r2SCAN run on La2NiRh [P21/m] finished: plasma frequency = 4.22 eV, RMS Fermi velocity = 5.25 ×10⁵ m/s, ρλ = 15.1 ×10⁻¹⁶ Ω m², ħω_p,min = 3.36 eV, highest plasma frequency ωp in any direction = 4.65 eV, ρ × λ (best axis) = 12.7 ×10⁻¹⁶ Ω m²
r2SCAN run on GaZn2Sr4Si5 [P-6m2, hexagonal] finished: plasma frequency = 3.75 eV, RMS Fermi velocity = 6.08 ×10⁵ m/s, ρλ = 23.0 ×10⁻¹⁶ Ω m², ħω_p,min = 0.30 eV, highest plasma frequency ωp in any direction = 4.58 eV, ρ × λ (best axis) = 15.4 ×10⁻¹⁶ Ω m²
r2SCAN+rVV10 run on Hf2NaTe4 [P2/m, monoclinic] finished: plasma frequency = 3.00 eV, RMS Fermi velocity = 5.48 ×10⁵ m/s, ρλ = 30.6 ×10⁻¹⁶ Ω m², ħω_p,min = 0.78 eV, highest plasma frequency ωp in any direction = 3.71 eV, ρ × λ (best axis) = 19.8 ×10⁻¹⁶ Ω m²
r2SCAN+rVV10 run on Sr2ZnAl [R3m] finished: plasma frequency = 3.46 eV, RMS Fermi velocity = 4.45 ×10⁵ m/s, ρλ = 20.0 ×10⁻¹⁶ Ω m², ħω_p,min = 3.37 eV, highest plasma frequency ωp in any direction = 3.62 eV, ρ × λ (best axis) = 16.6 ×10⁻¹⁶ Ω m²